CsHgAlP2 (C2/m) | r²SCAN | Hg-site bond length averaged over the 8 nearest neighbours 3.071 Å